Computed values

Compound & Space group & Theory & Theoretical energy band gap [eV] \\
\hline
CaMgAu4In2 & R-3m & SG4 & 0.00 \\